Computed values

| Formula | Symmetry | Case | Method | Remark | Result | experiment |
|---|---|---|---|---|---|---|
| cubic MoO3 | - | vanadium at the Mo position, 1 in every 8 substituted | DFT-PBEsol | doubtful | N(E) within ~0.4 eV of E_F 0.259 states/eV per atom; spin polarization ratio near the Fermi energy -1.69 % | - |
| C54-TiSi2 | - | (010) facet, 4.1 Å slab | PET-OMat-S (machine-learned potential) | - | surface formation energy 1.9 J m⁻² | - |
| Ge3 Si2 Sn1 | Imm2 | (010) facet, 12.0 Å slab, dangling bonds saturated with H | SCAN | - | electron affinity χ 3.5 eV | - |
| GaAl4P5 | Cm | - | HSE06@PBE | - | calculated widest DOS gap near the Fermi level E_F 2.239 eV; calculated energy gap between occupied and unoccupied states 2.239 eV | - |
| InCu2Sb | P-6m2 | (11-20) surface, 10.5 Å film | AM05 | - | work function Φ 4.3 eV | - |
| Au1 Ca3 | Pnma | (010) facet, 4.9 Å slab | DFT-r2SCAN | - | average nearest-neighbor distance 2.973 Å; extent of the slab's atomic coordinates along the surface normal 3.542 Å; shortest interatomic distance d_min 2.946 Å | - |
| Ge1 Sb2 Se4 | R3m | - | DFT (LDA) | doubtful: the gap is so narrow that the bands may be inverted | electron band mass 0.14 m₀ | - |
| Heusler MnNi2Sb | Fm-3m | (110) surface, 6.3 Å film | RPBE | - | surface formation energy 1.1 J m⁻² | - |
| CdHg2Zn2Te5 | Cm | - | DFT-PBE | - | calculated energy band gap 0.6 eV | - |
| Cl4 Mg1 Zn1 | P2/m | atomically thin sheet, number of layers: 1 | DFT-HSE06 | - | calculated energy band gap 6.1 eV | - |
| Bi3 Sb1 Te6 | Cm | atomically thin sheet, number of layers: 1 | DFT (LDA) | - | calculated energy band gap 0.9 eV | - |
| Cd1 O3 Zn2 | P63mc | neutral V_O (next to 3 Cd and 1 Zn), 48-atom supercell, referenced to the pure elements | DFT-r2SCAN | - | defect formation energy 2.3 eV | - |
| Ge1 Ru4 Si3 | R3 | neutral V_Ru (next to 1 Ge, 6 Ru and 6 Si), supercell of 32 atoms | DFT (LDA) | - | calculated energy gap between occupied and unoccupied states 0.000 eV | - |
| hexagonal InN | - | (10-10) facet, 12.4 Å slab | DFT-PBE | - | electron affinity χ 4.9 eV | InN (P63mc): electron affinity 5.8 eV (approximate value) |
| Cl3 Cr1 | - | atomically thin sheet | DFT-PBEsol | - | unit cell dimension a 5.924 Å; average nearest-neighbor distance 2.323 Å; distance between the outermost atomic planes 2.642 Å; mean Cl–neighbor distance (2 nearest neighbors) 2.323 Å | - |
| S | Cmmm | (001) facet, 12.9 Å slab | PBE+D3(BJ) | - | surface formation energy 0.4 J m⁻² | - |
| As2 B5 N3 | R3m | Sn_As (site 2 of 2), dopant: Sn, 16.7% | DFT-PBEsol | - | N(E) within ~0.4 eV of E_F 0.138 states/eV per atom | - |
| Ge1 Ni1 Pd1 Si1 | Pmn21 | - | PET-OMat-S (machine-learned potential) | - | E_f -0.4 eV atom⁻¹ | - |
| Pb4 Se3 Te1 | Pm-3m | neutral V_Te, 32-atom supercell, referenced to the pure elements | DFT-PBEsol | - | defect formation energy 1.6 eV | - |
| Al6 As2 P1 Sb3 | P31m | - | SevenNet-0+D3(BJ) (machine-learned potential) | - | shear modulus (VRH average) 22.47 GPa; Hill Young's modulus E_H 60.39 GPa; highest zone-center phonon frequency of the computed cell 399.6 cm-1; enthalpy of mixing ΔH_mix from the P3m1 end members Al2AsSb and Al2PSb -0.450 meV per atom | - |
| Cd3 Se3 Te1 Zn1 | Amm2 | - | DFT-r2SCAN | - | directionally averaged hole effective mass (harmonic mean) 0.239 m₀; enthalpy of mixing ΔH_mix from the Amm2 end members Cd3ZnTe4 and Cd3ZnSe4 -2.720 meV per atom | - |
| Ge7Sn | P3m1 | - | LAK | - | calculated energy gap between occupied and unoccupied states 0.000 eV | - |
| Ga4C3 | R-3m | (11-20) surface, 6.7 Å film | DFT-PBEsol | - | electron affinity χ 3.4 eV | - |
| gamma′-Cu3Al | - | (100) facet, 8.3 Å slab | r2SCAN+D4 | - | N(E) within ~0.2 eV of E_F 0.358 states/eV per atom | - |